DFT results

1. near-interfacial O_i defect in a SiO2/Si3N4 stack, on the a-Si3N4 side, 2.4 Å from interface 1, bonds to Si: 2 at charge 0, 2 at charge -2: TASK (remark: one site in one model; shallow levels aren't counted) equilibrium trap charge state with EF at Ev of a-Si3N4 0.00 e, stable charge state at the CBM of amorphous Si3N4 -2 e